Calculated properties

formula, space group, system, functional, result
SnPtS, No. 198, "neutral V_S, μ_S at the S-rich limit", r²SCAN+rVV10, formation enthalpy 3.10 eV
NiCaSi₃, No. 65, -, DFT-r2SCAN, V/N 16.7 A^3/atom
BaZnC₂O₆, No. 148, -, r²SCAN+rVV10, V/N 12.2 A^3/atom
HgCo₂Y₆, No. 71, (101) surface plane, DFT-r2SCAN, surface energy 1.12 J/m^2